Calculations on B2 HfRu (space group Pm-3m, no. 221) with r²SCAN+rVV10 yield a near-Fermi-level density of states (DOS, window half-width ≈ 0.2 eV) of 0.180 states/eV per atom, a Fermi-surface average of v$_F$ of 8.021 10⁵ m/s, a Voigt–Reuss–Hill shear modulus of 112.0 GPa, a VRH Young's modulus of 286.6 GPa, an elastic tensor component C$_{11}$ of 421.8 GPa and an elastic tensor component C$_{12}$ of 113.5 GPa.
Calculations on Hf3 N8 Si3 (space group C2, no. 5) with SevenNet-0 (machine-learned potential) yield a volume per atom of 11.8 A^3/atom.